compound; symmetry; functional; shear modulus [GPa]; Young's modulus E [GPa]
YRu₃Si₂; #191; PBEsol; 87; 228
Mg₂Rh; #139; r2SCAN; 47; 116
Ca₂CrSbO₆; #14; r2SCAN+U; 99; 251
Zr2FeGe2; C2/m; r2SCAN; 80; 200
YTiNi; #129; r2SCAN; 35; 92
Rb₄In₂S₅; #2; r2SCAN+rVV10; 9; 24
IrPt₂; #164; r2SCAN; 105; 283
uzonite (tetraarsenic pentasulfide); -; r2SCAN+D4; 8; 19
Mn₂Pd₄InSn; #166; r2SCAN; 37; 101
MnCo₄Ga₃; #47; r2SCAN; 94; 239
CeNb₂N₄; #63; r2SCAN; 138; 345
V₂MoRu; #225; r2SCAN; 123; 319
Ti₁₂Ga₃Ge; #47; r2SCAN; 67; 170
Sc2Mg4Co; I4/mmm; r2SCAN; 34; 84
CuHgInTe₃; #20; r2SCAN; 18; 49
Fe2WO6; Pbcn; r2SCAN+U+rVV10; 87; 229
MgCdS₂; #115; r2SCAN; 19; 51
In₂GeS; #122; r2SCAN+rVV10; 23; 60
V₂InC; #194; PBEsol; 115; 282
Hf₇SiO₁₆; #1; r2SCAN; 73; 191
Zr₃Te₂S₄; #156; r2SCAN+rVV10; 21; 52
La₃InGe; #42; r2SCAN; 24; 62
Y₃Fe₅Al₁₉; #63; r2SCAN; 54; 137
ZrPd₆Tl; #123; r2SCAN; 65; 171